Computed values

Calculations on AlSeAt (space group C2/m) with rVV10 yield a theoretical largest energy gap near the Fermi level of 1.021 eV and a theoretical highest occupied to lowest unoccupied eigenvalue gap of 1.021 eV.